## Ruddlesden-Popper phase Ba4Zr3O10, (001) film at +2% biaxial strain, space group Cmce, the ideal Ruddlesden-Popper cell's axes a ≤ b, single domain at 0 K and fixed strain
LDA results
remark: not checked against measurements; its symmetry isn't settled
lowest principal static dielectric constant: 24.3
middle principal value of the diagonalised static permittivity tensor: 64.4
largest principal static dielectric constant: 169

## a (001) superlattice of anatase TiO2 and ZrO2, 5 and 1 cation planes in turn, stress-free, space group C2, the ideal anatase cell's axes a ≤ b, single domain at 0 K and fixed strain
PBEsol results
remark: the same calculation in r2SCAN+rVV10 missed its lab check; functionals disagree on whether it's polar; the cell is polar, so this may be a frozen ferroelectric's response
lowest principal static dielectric constant: 24.8
middle principal value of the diagonalised static permittivity tensor: 72.1
largest principal static dielectric constant: 77.2

## perovskite BaTiO3:Na,Nb (4 Na_Ba + 4 Nb_Ti per 8 f.u.), one SQS cell, fully relaxed to zero stress, Cc symmetry, pseudocubic axes with a ≤ b ≤ c, single domain at 0 K, constant strain
r²SCAN+rVV10 with PBEsol's Born charges and ε∞ results
remark: this method missed its lab check; a very soft mode makes the permittivity uncertain along one axis; the cell is polar, so this may be a frozen ferroelectric's response; its force constants are noisier than usual
lowest principal static dielectric constant: 49.1
middle principal value of the diagonalised static permittivity tensor: 71.0
largest principal static dielectric constant: 137